Simulation summary

* SnGeSi in P3m1, -1% biaxial strain in the (0001) plane: LDA D(E) averaged from about 0.2 eV below to about 0.2 eV above E_F 0.050 states/eV per atom
* Y2CuAu in Fm-3m: r2SCAN D(E) averaged from about 0.2 eV below to about 0.2 eV above E_F 0.527 states/eV per atom, mean Fermi speed 4.942 10⁵ m/s
* Ta2HfW3 in Cmmm: r2SCAN D(E) averaged from about 0.2 eV below to about 0.2 eV above E_F 0.926 states/eV per atom, Drude plasma energy ħω_p averaged over directions 6.970 eV, orientationally averaged ρλ figure of merit 6.550 10⁻¹⁶ Ω m²
* LaV2Si2C in P4/mmm: PBEsol D(E) averaged from about 0.2 eV below to about 0.2 eV above E_F 0.603 states/eV per atom, shear modulus (VRH average) 115.3 GPa, Young's modulus E in the Hill approximation 279.0 GPa, elastic constant C11 345.3 GPa, elastic constant C12 84.55 GPa, elastic constant C13 81.67 GPa